First-principles data

[LDA] (11-20) Li2BaCaP2 surface (P-3m1, trigonal), 11.0 Å thick layer: electron affinity (EA) = 2.59 eV
[PBEsol] In2AlAsSb2 (I-4m2), (100) surface, 6.6 Å film: electron affinity (EA) = 4.68 eV
[BEEF-vdW] Zn5S4Te (I-4), (100) surface, 17.4 Å film: electron affinity (EA) = 4.39 eV
[r2SCAN] (11-20) PbMn2Cl6 surface (P-31m, trigonal), 12.9 Å thick layer: electron affinity (EA) = 3.61 eV
[HSE06] (100) Ga5As3Sb2 surface (I-4m2, tetragonal), 6.2 Å thick layer: electron affinity (EA) = 4.53 eV
[SG4] (100) BaCaCdAsBi surface (Cmc21, orthorhombic), 9.1 Å thick layer: electron affinity (EA) = 2.96 eV
[HSE06] (100) Cd4ZnS5 surface (Imm2, orthorhombic), 4.0 Å thick layer: electron affinity (EA) = 3.41 eV
[HSE06] MoBiF6 (R-3), (10-10) surface, 4.9 Å film: electron affinity (EA) = 3.18 eV
[r2SCAN] Ce2S3, thin (001)-oriented layer, approx. thickness 8 Å, Te instead of the outermost S: electron affinity (EA) = 4.20 eV
[sX-LDA] Pb4SSeTe2 (Cm), (010) surface, 4.4 Å film: electron affinity (EA) = 3.51 eV
[r2SCAN] GeO, substitutional S impurity at the O site in a sheet, 1 out of 16 (remark: doubtful): electron affinity (EA) = 2.89 eV
[rev-vdW-DF2] ZrSe2Cl2 (C2/m, monoclinic), isolated sheet, 1L: electron affinity (EA) = 4.58 eV